compound, symmetry, case, method, energy of formation [eV]
SnAgF6, P-1, "neutral silver vacancy (VAg), relative to the pure elements, supercell of 32 atoms", PET-MAD-S 1.6 (machine-learned potential), 4.29